According to DFT (r2SCAN), monoclinic Co3FeSe4 in Cm has a density of electronic states at εF of 0.092 per eV per atom.